CaAl2TiO6 in R-3
functional: PET-OMat-S (machine-learned potential)
shear modulus (Hill average): 63.19 GPa
Young's modulus (Hill average): 161.5 GPa
elastic constant C11: 308.7 GPa
elastic constant C12: 94.80 GPa
elastic constant C13: 43.02 GPa
elastic constant C33: 173.3 GPa

GaAlTe3 in R3c
functional: PBEsol
shear modulus (Hill average): 17.46 GPa
Young's modulus (Hill average): 47.48 GPa
elastic constant C11: 87.04 GPa
elastic constant C12: 49.73 GPa
elastic constant C13: 35.62 GPa
elastic constant C33: 92.95 GPa